First-principles data

r²SCAN+SOC gives N substituting for C (next to 1 Hf, 2 Nb and 3 Ta) in Hf2Ta3Nb3C8 [C2/m] (6.25% N) a DOS near EF (about ±0.4 eV) of 0.294 states/eV per atom.
HSE06 gives In substituting for Sn (site 1 of 3) in CaNb6Sn6 [P6/mmm] (1 in 12) a DOS near EF (about ±0.4 eV) of 0.423 states/eV per atom.
PBEsol predicts that a neutral Sn antisite on the In site (site 6 of 6) in SnIn6Ag2 [#8] (27 atoms/cell) has a DOS near EF (about ±0.4 eV) of 0.411 states/eV per atom.
HSE06+D3(BJ) predicts that ZrHf2SeTe5 [#156] has a DOS near EF (about ±0.4 eV) of 0.183 states/eV per atom.
PBEsol gives a neutral Co antisite on the Ni site in NiCo2O4 (nickel cobaltite) [#141] (28 atoms/cell) a DOS near EF (about ±0.4 eV) of 0.606 states/eV per atom, a spin polarisation near the Fermi level of -53.88 %, a total spin magnetic moment of the cell of 9 Bohr magnetons and a largest local spin magnetic moment μ_spin of 2.198 Bohr magnetons.
r²SCAN predicts that ordered W0.625Mo0.375 [#25] has a DOS near EF (about ±0.4 eV) of 0.482 states/eV per atom.
LDA predicts that a neutral vacancy on the C sublattice (site 1 of 3) in Sc8C5 [#12] (26 atoms/cell) has a DOS near EF (about ±0.4 eV) of 0.796 states/eV per atom.
PBEsol predicts that Ru6Mn2NbTa3 [#107] has a DOS near EF (about ±0.4 eV) of 0.669 states/eV per atom, a spin polarisation near the Fermi level of 14.76 %, a largest local spin magnetic moment μ_spin of 3.558 Bohr magnetons and a mixing enthalpy with respect to P4/mmm Ta2MnRu3 and P4/mmm Nb2MnRu3 of -0.182 meV atom⁻¹.